Relaxed structures from a DFT study of interstitial F at the coincidence interface of tetragonal MoSi2(110) with Ru(0001)

They can include metastable forms and reference structures, such as a clean host or a free molecule. Learned potentials proposed many of the starting structures, and made any amorphous part.

A slab (FMo42Ru76Si84), relaxed in r2SCAN with the first 40 atoms held:
203
Lattice="11.2827 3.9183 0 2.2264 11.755 0 0 0 32.8" pbc="T T F"
Ru 11.174 4.045 12.641
Ru 4.517 6.763 12.632
Ru 7.718 11.385 12.621
Ru 8.414 4.146 12.697
Ru 5.794 4.339 12.726
Ru 3.049 4.601 12.699
Ru 10.044 6.391 12.733
Ru 10.327 11.201 12.713
Ru 9.198 13.716 12.724
Ru 4.152 2.087 12.823
Ru 1.459 2.294 12.751
Ru 1.868 7.049 12.75
Ru 11.603 8.72 12.773
Ru 8.821 8.961 12.766
Ru 7.291 6.722 12.864
Ru 6.128 9.218 12.923
Ru 3.401 9.275 12.852
Ru 4.854 11.588 12.882
Ru 11.992 13.379 12.906
Si 9.343 4.796 14.847
Si 4.746 4.825 14.857
Si 2.537 6.048 14.893
Si 11.501 6.079 14.883
Si 4.74 10 14.894
Si 9.266 10.03 14.899
Si 9.257 12.56 14.854
Si 2.491 0.957 14.975
Mo 2.497 3.477 15.039
Mo 4.809 7.426 15.013
Si 2.464 8.647 14.961
Si 7.117 8.63 14.982
Mo 2.495 11.251 15.018
Mo 6.958 11.342 15.02
Mo 11.532 11.267 15.026
Si 4.84 2.19 15.078
Mo 7.038 3.479 15.077
Si 7.064 5.976 15.079
Mo 9.29 7.379 15.06
Si 11.446 14.008 15.076
Si 11.501 8.676 15.174
F 4.566 6.834 4.878
Ru 1.382 0.737 6.513
Ru 5.64 2.785 6.507
Ru 2.912 2.982 6.504
Ru 9.911 4.855 6.521
Ru 7.225 5.044 6.518
Ru 4.446 5.283 6.51
Ru 1.674 5.459 6.511
Ru 11.441 7.131 6.506
Ru 8.731 7.339 6.509
Ru 5.967 7.53 6.506
Ru 3.276 7.732 6.509
Ru 10.263 9.597 6.504
Ru 7.529 9.821 6.508
Ru 4.796 10.061 6.506
Ru 2.043 10.232 6.508
Ru 11.786 11.881 6.504
Ru 9.078 12.08 6.52
Ru 6.327 12.277 6.509
Ru 10.611 14.339 6.505
Ru 4.211 2.1 8.541
Ru 1.48 2.314 8.54
Ru 11.23 3.953 8.537
Ru 8.477 4.162 8.549
Ru 5.767 4.361 8.532
Ru 3.008 4.564 8.517
Ru 10.025 6.458 8.532
Ru 7.3 6.666 8.536
Ru 1.822 7.068 8.53
Ru 11.567 8.707 8.529
Ru 8.836 8.916 8.54
Ru 6.101 9.121 8.528
Ru 3.36 9.336 8.522
Ru 10.392 11.174 8.528
Ru 7.627 11.381 8.539
Ru 4.909 11.584 8.541
Ru 11.925 13.45 8.547
Ru 9.18 13.671 8.541
Ru 4.568 6.858 8.565
Ru 1.382 0.717 10.647
Ru 2.901 3.003 10.629
Ru 9.894 4.871 10.582
Ru 4.449 5.234 10.567
Ru 8.716 7.339 10.645
Ru 3.255 7.773 10.638
Ru 7.501 9.788 10.647
Ru 11.803 11.868 10.637
Ru 9.088 12.09 10.575
Ru 5.611 2.785 10.661
Ru 7.177 5.118 10.668
Ru 1.715 5.491 10.664
Ru 11.459 7.131 10.673
Ru 5.989 7.554 10.668
Ru 10.256 9.592 10.676
Ru 4.791 10.011 10.659
Ru 2.066 10.214 10.675
Ru 6.317 12.284 10.671
Ru 10.645 14.31 10.666
Si 3.641 4.119 17.243
Si 8.167 4.116 17.249
Si 3.655 6.745 17.22
Si 5.894 8.041 17.247
Si 5.879 10.653 17.226
Si 10.405 10.655 17.243
Si 3.61 11.945 17.231
Si 12.649 11.95 17.246
Si 8.121 11.956 17.226
Mo 3.637 1.513 17.258
Si 1.382 2.814 17.252
Si 5.926 2.826 17.281
Mo 1.395 5.431 17.266
Mo 5.893 5.433 17.271
Mo 10.423 5.419 17.274
Si 8.168 6.734 17.267
Si 10.381 8.025 17.3
Mo 3.636 9.337 17.252
Mo 8.138 9.358 17.257
Mo 10.393 13.243 17.264
Si 12.667 14.566 17.259
Si 4.763 2.154 19.518
Mo 2.516 3.468 19.522
Mo 7.036 3.465 19.525
Si 4.78 4.78 19.523
Si 9.301 4.776 19.517
Si 2.506 6.076 19.526
Si 7.013 6.073 19.516
Si 11.533 6.068 19.514
Mo 4.765 7.385 19.523
Mo 9.278 7.387 19.529
Si 2.516 8.695 19.508
Si 7.027 8.702 19.512
Si 11.553 8.7 19.522
Si 4.747 9.99 19.507
Si 9.261 9.995 19.518
Mo 2.496 11.299 19.521
Mo 7.009 11.306 19.518
Mo 11.53 11.3 19.523
Si 4.756 12.613 19.518
Si 9.274 12.612 19.519
Si 11.51 13.903 19.511
Mo 3.649 1.507 21.779
Si 1.396 2.817 21.781
Si 5.913 2.817 21.782
Si 3.636 4.115 21.783
Si 8.155 4.115 21.785
Mo 1.382 5.426 21.781
Mo 5.899 5.424 21.781
Mo 10.416 5.426 21.779
Si 3.645 6.738 21.783
Si 8.159 6.735 21.786
Si 5.884 8.034 21.779
Si 10.402 8.034 21.785
Mo 3.63 9.344 21.778
Mo 8.146 9.344 21.779
Si 5.891 10.654 21.778
Si 10.409 10.655 21.782
Si 3.614 11.95 21.782
Si 8.13 11.951 21.78
Si 12.65 11.952 21.78
Mo 10.394 13.262 21.779
Si 12.658 14.571 21.779
Mo 2.516 3.466 24.026
Mo 7.033 3.466 24.026
Mo 4.764 7.384 24.026
Mo 9.281 7.385 24.027
Mo 2.494 11.303 24.025
Mo 7.011 11.303 24.025
Mo 11.529 11.303 24.025
Si 4.761 2.15 24.064
Si 4.788 4.782 24.065
Si 9.305 4.782 24.066
Si 2.493 6.069 24.065
Si 7.01 6.069 24.066
Si 11.527 6.069 24.065
Si 2.518 8.701 24.063
Si 7.035 8.701 24.064
Si 11.553 8.701 24.066
Si 4.74 9.987 24.063
Si 9.257 9.987 24.064
Si 4.766 12.618 24.064
Si 9.283 12.618 24.064
Si 11.506 13.905 24.064
Mo 3.651 1.507 26.219
Mo 1.381 5.426 26.22
Mo 5.898 5.425 26.221
Mo 10.416 5.425 26.22
Mo 3.629 9.344 26.218
Mo 8.147 9.344 26.219
Mo 10.394 13.262 26.219
Si 1.417 2.829 26.299
Si 5.934 2.829 26.299
Si 3.615 4.103 26.299
Si 8.133 4.103 26.299
Si 3.665 6.748 26.299
Si 8.182 6.748 26.3
Si 5.863 8.022 26.299
Si 10.381 8.022 26.299
Si 5.912 10.665 26.297
Si 10.43 10.666 26.298
Si 3.594 11.94 26.298
Si 8.111 11.94 26.297
Si 12.629 11.941 26.298
Si 12.678 14.584 26.298

A slab (FMo42Ru76Si84), relaxed in r2SCAN with the first 40 atoms held:
203
Lattice="11.2827 3.9183 0 2.2264 11.755 0 0 0 32.8" pbc="T T F"
Ru 11.174 4.045 12.641
Ru 4.517 6.763 12.632
Ru 7.718 11.385 12.621
Ru 8.414 4.146 12.697
Ru 5.794 4.339 12.726
Ru 3.049 4.601 12.699
Ru 10.044 6.391 12.733
Ru 10.327 11.201 12.713
Ru 9.198 13.716 12.724
Ru 4.152 2.087 12.823
Ru 1.459 2.294 12.751
Ru 1.868 7.049 12.75
Ru 11.603 8.72 12.773
Ru 8.821 8.961 12.766
Ru 7.291 6.722 12.864
Ru 6.128 9.218 12.923
Ru 3.401 9.275 12.852
Ru 4.854 11.588 12.882
Ru 11.992 13.379 12.906
Si 9.343 4.796 14.847
Si 4.746 4.825 14.857
Si 2.537 6.048 14.893
Si 11.501 6.079 14.883
Si 4.74 10 14.894
Si 9.266 10.03 14.899
Si 9.257 12.56 14.854
Si 2.491 0.957 14.975
Mo 2.497 3.477 15.039
Mo 4.809 7.426 15.013
Si 2.464 8.647 14.961
Si 7.117 8.63 14.982
Mo 2.495 11.251 15.018
Mo 6.958 11.342 15.02
Mo 11.532 11.267 15.026
Si 4.84 2.19 15.078
Mo 7.038 3.479 15.077
Si 7.064 5.976 15.079
Mo 9.29 7.379 15.06
Si 11.446 14.008 15.076
Si 11.501 8.676 15.174
Ru 1.372 0.729 6.511
Ru 5.635 2.796 6.507
Ru 2.915 2.999 6.505
Ru 9.909 4.867 6.518
Ru 7.189 5.071 6.51
Ru 4.447 5.258 6.515
Ru 1.715 5.476 6.504
Ru 11.454 7.127 6.506
Ru 8.716 7.33 6.509
Ru 5.991 7.541 6.51
Ru 3.256 7.749 6.511
Ru 10.263 9.6 6.506
Ru 7.521 9.809 6.509
Ru 4.792 10.016 6.499
Ru 2.057 10.22 6.51
Ru 11.8 11.878 6.505
Ru 9.079 12.08 6.518
Ru 6.333 12.277 6.51
Ru 10.61 14.334 6.508
Ru 4.211 2.101 8.541
Ru 1.479 2.312 8.54
Ru 11.229 3.955 8.535
Ru 8.477 4.163 8.547
Ru 5.771 4.367 8.541
Ru 3.005 4.572 8.527
Ru 10.03 6.458 8.531
Ru 7.293 6.657 8.547
Ru 4.568 6.859 8.534
Ru 1.827 7.06 8.541
Ru 11.568 8.707 8.527
Ru 8.835 8.914 8.539
Ru 6.091 9.121 8.54
Ru 3.371 9.335 8.532
Ru 10.39 11.171 8.528
Ru 7.628 11.384 8.539
Ru 4.909 11.585 8.537
Ru 11.926 13.449 8.547
Ru 9.183 13.671 8.54
Ru 1.383 0.717 10.646
Ru 2.902 2.999 10.631
Ru 9.895 4.87 10.579
Ru 4.45 5.242 10.569
Ru 8.72 7.341 10.645
Ru 3.259 7.77 10.639
Ru 7.504 9.788 10.649
Ru 11.8 11.869 10.638
Ru 9.089 12.091 10.573
Ru 5.611 2.781 10.662
Ru 7.18 5.116 10.667
Ru 1.713 5.489 10.664
Ru 11.46 7.13 10.671
Ru 5.987 7.553 10.669
Ru 10.257 9.593 10.675
Ru 4.789 10.015 10.657
Ru 2.063 10.216 10.676
Ru 6.318 12.282 10.669
Ru 10.644 14.311 10.664
Si 3.641 4.12 17.243
Si 8.167 4.116 17.249
Si 3.655 6.745 17.221
Si 5.894 8.041 17.25
Si 5.879 10.653 17.226
Si 10.404 10.654 17.244
Si 3.61 11.945 17.231
Si 12.649 11.949 17.247
Si 8.12 11.955 17.227
Mo 3.637 1.513 17.257
Si 1.382 2.815 17.252
Si 5.925 2.826 17.281
Mo 1.395 5.432 17.266
Mo 5.893 5.433 17.271
Mo 10.423 5.419 17.272
Si 8.168 6.734 17.267
Si 10.381 8.025 17.301
Mo 3.636 9.337 17.251
Mo 8.137 9.358 17.256
Mo 10.393 13.243 17.262
Si 12.667 14.566 17.259
Si 4.763 2.154 19.517
Mo 2.516 3.468 19.52
Mo 7.036 3.465 19.523
Si 4.78 4.781 19.524
Si 9.3 4.777 19.516
Si 2.507 6.077 19.53
Si 7.013 6.073 19.518
Si 11.533 6.068 19.512
Mo 4.765 7.385 19.524
Mo 9.278 7.387 19.528
Si 2.517 8.695 19.509
Si 7.026 8.702 19.514
Si 11.553 8.7 19.522
Si 4.747 9.99 19.508
Si 9.259 9.994 19.521
Mo 2.495 11.3 19.519
Mo 7.009 11.305 19.517
Mo 11.53 11.3 19.521
Si 4.756 12.612 19.517
Si 9.274 12.611 19.518
Si 11.51 13.903 19.51
Mo 3.649 1.506 21.777
Si 1.394 2.817 21.778
Si 5.912 2.814 21.78
Si 3.635 4.116 21.781
Si 8.154 4.115 21.782
Mo 1.382 5.426 21.779
Mo 5.902 5.421 21.781
Mo 10.414 5.427 21.774
Si 3.651 6.741 21.805
Si 8.156 6.736 21.79
Si 5.883 8.034 21.786
Si 10.401 8.036 21.783
Mo 3.628 9.347 21.777
Mo 8.142 9.342 21.783
Si 5.889 10.652 21.782
Si 10.409 10.653 21.779
Si 8.129 11.949 21.777
Si 3.614 11.95 21.779
Si 12.652 11.951 21.777
Mo 10.394 13.26 21.775
Si 12.655 14.572 21.776
Mo 2.512 3.463 24.021
Mo 7.031 3.461 24.021
Mo 4.756 7.379 24.026
Mo 9.282 7.385 24.026
Mo 2.489 11.305 24.018
Mo 7.01 11.304 24.025
Mo 11.528 11.301 24.018
Si 4.759 2.15 24.065
Si 4.787 4.781 24.064
Si 9.3 4.783 24.057
Si 2.498 6.071 24.072
Si 6.997 6.075 24.072
Si 11.524 6.069 24.059
Si 2.519 8.701 24.061
Si 7.025 8.695 24.099
Si 11.553 8.701 24.065
Si 4.739 9.975 24.067
Si 9.259 9.989 24.057
Si 4.762 12.615 24.058
Si 9.282 12.616 24.061
Si 11.507 13.904 24.06
Mo 3.642 1.5 26.22
Mo 1.39 5.425 26.223
Mo 5.902 5.404 26.225
Mo 10.406 5.43 26.216
Mo 3.615 9.36 26.223
Mo 8.172 9.36 26.219
Mo 10.397 13.26 26.217
Si 1.411 2.829 26.286
Si 5.938 2.818 26.292
Si 3.617 4.099 26.278
Si 8.139 4.101 26.279
Si 3.701 6.771 26.311
Si 8.149 6.768 26.27
Si 10.388 8.018 26.293
Si 5.913 10.627 26.269
Si 10.436 10.666 26.289
Si 8.103 11.95 26.291
Si 12.632 11.936 26.279
Si 3.587 11.95 26.279
Si 12.672 14.591 26.287
Si 5.873 8.027 26.676
F 6.018 8.112 28.322
